When the (0 1 0) surface of Al4AsP2Sb in Cm, no. 8 (film 8.1 angstroms in thickness) is calculated with PET-OMat-S (machine-learned potential), the surface energy is 0.64 J/m².
We ran EAM (force field) on the (10-10) surface of D019 Co3Mo (film 13.3 angstroms in thickness) and found that its surface energy is 1.79 J/m².
We ran PBEsol on the (110) surface of HfTiO4 in C2/m (3.6 Å film) and found that its surface energy is 0.66 J/m².
When the (100) surface of RuCuAl4 in P21/m (4.1 Å film) is calculated with SevenNet-l3i5 (machine-learned potential), the surface energy is 1.46 J/m².
When the (0 0 1) surface of scandium aluminate in C2/m, no. 12 (film 12.8 angstroms in thickness) is calculated with LDA (remark: doubtful: it includes the strain energy of another functional's geometry), the surface energy is 1.23 J/m².
We ran SCC-DFTB (tight binding) on the (0 0 1) surface of 3C-silver (film 10.1 angstroms in thickness) and found that its surface energy is 1.18 J/m². Experiment gives Ag (Fm-3m) a mean surface energy of 1.12 J/m² (at the melting point).
We ran PW91 on the (0 0 1) surface of cubic niobium carbide (film 4.5 angstroms in thickness) (remark: doubtful: it includes the strain energy of another functional's geometry) and found that its surface energy is 1.52 J/m². In the lab, NbC (Fm-3m) shows a mean surface energy of 2.35 J/m².
When the (11-20) surface of HfN2Ti in P-6m2, no. 187 (film 6.0 angstroms in thickness) is calculated with PET-MAD-S 1.6 (machine-learned potential), the surface energy is 2.75 J/m².
When the (0 0 1) surface of CoCrSi2 in P2_1, no. 4 (film 9.1 angstroms in thickness) is calculated with PBE, the surface energy is 2.10 J/m².
We ran LDA on the (0 1 0) surface of Sn2Zr in Fddd, no. 70 (film 12.1 angstroms in thickness) (remark: doubtful: it includes the strain energy of another functional's geometry) and found that its surface energy is 1.36 J/m².
When the (11-20) surface of alpha-LiAlO2 in R-3m (12.7 Å film) is calculated with TPSS (remark: doubtful: it includes the strain energy of another functional's geometry), the surface energy is 2.12 J/m².
When the (101) surface of TiMo5 in P4/mmm (9.0 Å film) is calculated with MACE-MPA-0 (machine-learned potential), the surface energy is 3.06 J/m².